Calculated properties

[r²SCAN+rVV10] bare (10-10) face of ruthenium, reaction Ru(EtCp)2 → C14H17Ru* + H* (by C-H scission; Ru(EtCp)2 = bis(ethylcyclopentadienyl)ruthenium) at a full inhibitor layer of aniline (bound by aniline → C6H6N* + ½ H2; 3.3 per nm²), 0.92 nm² cell (remark: r2SCAN+rVV10's magnetism here may be an artefact; the inhibitors move aside, over an unknown barrier): reacting C-H distance at the transition state = 1.53 Å, reacting H-Ru distance at the transition state = 1.71 Å, reacting C-Ru distance at the transition state = 2.32 Å
[r²SCAN+rVV10] bare (111) face of copper, reaction Ru(EtCp)(dmpd) → C14H19Ru* + H* (by C-H scission; Ru(EtCp)(dmpd) = (2,4-dimethylpentadienyl)(ethylcyclopentadienyl)ruthenium) at a full inhibitor layer of butanethiol (bound by BuSH → C4H9S* + ½ H2; 6.1 per nm²), less one molecule per cell,, 1.48 nm² cell (remark: an unconfirmed saddle): reacting C-H distance at the transition state = 1.99 Å, reacting H-Cu distance at the transition state = 3.24 Å, reacting C-Cu distance at the transition state = 3.51 Å
[r²SCAN+rVV10] bare (110) face of tungsten, reaction Hf(NMe2)4 → C8H23HfN4* + H* (by C-H scission; Hf(NMe2)4 = tetrakis(dimethylamido)hafnium) at a full inhibitor layer of dichlorodimethylsilane (bound by SiMe2Cl2 → SiC2H6* + 2 Cl*; 2.0 per nm²), 1.48 nm² cell (remark: the inhibitors move aside, over an unknown barrier): reacting C-H distance at the transition state = 1.65 Å, reacting H-W distance at the transition state = 1.83 Å, reacting C-W distance at the transition state = 2.70 Å